{"compound": "Pt2Al3", "space_group": "P-3m1", "system": "O at a vacancy of Pt near Pt on Al's site, replacing one 2d Al atom", "method": "r²SCAN", "remark": "not checked against measurements", "formation energy relative to that of interstitial O next to a vacancy of Al, vacancy on the 2d Al site [eV]": -0.71}